ordered PbS₀.₂₅Se₀.₂₅Te₀.₅ [Cm], (010) face, 4.4 Å slab / PBEsol / surface energy: 0.25 J/m²
Sr$_{2}$P$_{2}$O$_{7}$ [C2/m], (110) slab, 5.7 Å film / PBEsol / surface energy: 0.65 J/m²
zirconium titanium niobium nitride ZrTiNbN$_{3}$ [C2/c], (010) slab, 14.0 Å film / SevenNet-0 (machine-learned potential) / surface energy: 2.06 J/m²
RhAuGa$_{3}$ intermetallic [C2/m], (110) slab, 8.7 Å film / HSE06 (remark: doubtful: it includes the strain energy of another functional's geometry) / surface energy: 0.79 J/m²
Sc3CuAl2 [P4/mmm], (101) surface, 12.3 Å film / HSE06 (remark: doubtful: it includes the strain energy of another functional's geometry) / surface energy: 1.64 J/m²
InAl$_{4}$N$_{2}$P$_{3}$ [R3m], (11$\bar{2}$0) slab, 5.5 Å film / r²SCAN+rVV10 / surface energy: 1.06 J/m²
Ti$_{7}$Rh intermetallic [Immm], (100) slab, 7.7 Å film / PBEsol / surface energy: 2.15 J/m²
AgZnInTe3 [Cm], (010) surface, 4.5 Å film / PBEsol / surface energy: 0.26 J/m²
Sc6Sb5Te [C2/m], (010) surface, 18.5 Å film / PET-MAD-S 1.6 (machine-learned potential) / surface energy: 1.18 J/m²
sodium gadolinium selenide NaGdSe$_{2}$ [R$\bar{3}$m], (11$\bar{2}$0) slab, 4.1 Å film / PBEsol+D3(BJ)+U+SOC (remark: doubtful: it includes the strain energy of another functional's geometry) / surface energy: 0.87 J/m²
MgRh$_{3}$In$_{2}$ intermetallic [P$\bar{3}$m1], (10$\bar{1}$0) slab, 11.6 Å film / LDA (remark: doubtful: it includes the strain energy of another functional's geometry) / surface energy: 2.21 J/m²
Sn2Ge3Te5 [Cm], (010) surface, 8.5 Å film / HSE06 (remark: doubtful: it includes the strain energy of another functional's geometry) / surface energy: 0.17 J/m²
Pt$_{4}$In intermetallic [Imma], (001) slab, 13.9 Å film / PBEsol / surface energy: 1.89 J/m²
Li$_{2}$SiO$_{3}$ [Cmc2$_{1}$], (110) slab, 4.7 Å film / rigid-ion Morse (force field) / surface energy: 1.00 J/m²
silver indium selenide AgInSe$_{2}$ [Pna2$_{1}$], (100) slab, 11.0 Å film / optB88-vdW (remark: doubtful: it includes the strain energy of another functional's geometry) / surface energy: 0.40 J/m²
ScPdP [Pnma], (001) surface, 3.7 Å film / LDA (remark: doubtful: it includes the strain energy of another functional's geometry) / surface energy: 2.01 J/m²